MgAu2In (space group Fm-3m, cubic); r²SCAN; occupation n_5d per Au atom 9.7; barycentre of the filled part of the Au 5d band referenced to the Fermi energy -5.15 eV; occupation n_5s per In atom 1.4; barycentre of the filled part of the In 5s band referenced to the Fermi energy -6.29 eV; occupation n_5p per In atom 2.9; barycentre of the filled part of the In 5p band referenced to the Fermi energy -3.87 eV
Zr6PTe2 (space group P-62m, hexagonal); r²SCAN; occupation n_5p per Te atom 4.2; barycentre of the filled part of the Te 5p band referenced to the Fermi energy -5.19 eV
Na6IrO6(O2) (space group P-1); r²SCAN; occupation n_5d per Ir atom 5.8; barycentre of the filled part of the Ir 5d band referenced to the Fermi energy -5.72 eV; occupation n_2p per O atom 4.8; barycentre of the filled part of the O 2p band referenced to the Fermi energy -2.86 eV
NbRhCuGa (space group F-43m); r²SCAN; occupation n_4s per Ga atom 1.1; band center ε_4s − E_VBM of occupied Ga states -7.46 eV; occupation n_4p per Ga atom 2.5; band center ε_4p − E_VBM of occupied Ga states -3.45 eV